First-principles data

At the DFT (r2SCAN) level, a neutral N-on-P antisite in In3N2P (Cc) (36-atom cell, from the pure elements) shows a formation energy of 0.61 eV.

At the hybrid DFT (HSE06) level, a neutral Ir_Ti center in tetragonal Ti2Ir6B (P4/mmm) (36-atom cell, from the pure elements) (remark: doubtful: it includes the strain energy of another functional's geometry) shows a formation energy of 5.64 eV.